Computed values

r2SCAN+rVV10 on rescaled rev-vdW-DF2 geometries gives Ag in place of one Ni atom 1.4 Å below the Al-terminated NiAl(100) surface (remark: the same calculation in rev-vdW-DF2 missed its lab check on pure metals; metastable, as a structure with a displaced host atom lies lower; reference state: run without spin, though it may be magnetic) a segregation energy E_seg with respect to the same type of site at a depth of 4.3 Å (negative if this site is favoured) of -0.07 eV.

RPBE on rescaled r2SCAN geometries (VASP) predicts that Sc on Ag's site at the coherent twin boundary on (111) in Ag (Fm-3m) (remark: not checked against measurements) has a segregation energy at the site closest to the fault plane (negative = bound) of 0.002 eV and a minimum segregation energy among sites near the fault, negative if attractive of -0.001 eV.